I1 Ir1 Te1 (P3m1) by vdW-DF-cx -> calculated density 9.14 g/cm³, energy relative to the most stable decomposition products 71 meV atom⁻¹
Lu2MgSe4 (Fd-3m) by r²SCAN+rVV10 -> calculated density 6.18 g/cm³, energy relative to the most stable decomposition products -2 meV atom⁻¹, cohesive energy (E_coh) 5.03 eV atom⁻¹
Ba2 Cu1 Fe1 O5 (Pmc2_1) by r²SCAN+U -> calculated density 6.20 g/cm³, energy relative to the most stable decomposition products 53 meV atom⁻¹, electronic DOS g(EF) 0.15 per eV per atom
PbFCl-type yttrium oxide chloride by r²SCAN -> calculated density 4.59 g/cm³, energy relative to the most stable decomposition products 17 meV atom⁻¹, cohesive energy (E_coh) 6.18 eV atom⁻¹
Mg2 Ni2 Ti1 (P4/mmm) by r²SCAN -> calculated density 4.60 g/cm³, cohesive energy (E_coh) 3.71 eV atom⁻¹, electronic DOS g(EF) 0.516 per eV per atom
Pt1 Te4 Ti2 (C2/m) by r²SCAN+rVV10 -> calculated density 7.98 g/cm³, cohesive energy (E_coh) 4.38 eV atom⁻¹, electronic DOS g(EF) 0.42 per eV per atom
Ba2 N8 Si5 (Pmn2_1) by r²SCAN -> calculated density 4.63 g/cm³, energy relative to the most stable decomposition products -18 meV atom⁻¹, cohesive energy (E_coh) 5.75 eV atom⁻¹
Rh6AgGe4 (P-6m2) by r²SCAN -> calculated density 10.21 g/cm³, cohesive energy (E_coh) 5.07 eV atom⁻¹, electronic DOS g(EF) 0.594 per eV per atom